First-principles data

RPBE on r²SCAN geometries run on intermetallic NbAl3 [#139], vacancy-mediated migration of Si, on the Al sublattice, in a pair with one Al vacancy (remark: the same calculation in r2SCAN missed its lab check) finished: extrinsic diffusion activation energy (fixed vacancy concentration) = 0.78 eV
optB86b-vdW on r²SCAN geometries run on intermetallic Ni2Al3 [#164], vacancy-mediated migration of Zr, on the Ni sublattice, in a pair with one Ni vacancy (remark: the same calculation in r2SCAN missed its lab check; an upper bound) finished: extrinsic diffusion activation energy (fixed vacancy concentration) = 1.81 eV
PBEsol on r²SCAN geometries run on Ti3SiC2 [P63/mmc], Rh migration by the vacancy mechanism, on Si's site, paired with a vacancy of Si (remark: the same calculation in r2SCAN missed its lab check; a lower path may be missing) finished: extrinsic diffusion activation energy (fixed vacancy concentration) = 0.77 eV
r2SCAN run on Nb4N3 (niobium nitride) [#139], vacancy-mediated migration of Bi, on the Nb sublattice, in a pair with one Nb vacancy (remark: this method missed its lab check) finished: extrinsic diffusion activation energy (fixed vacancy concentration) = 3.17 eV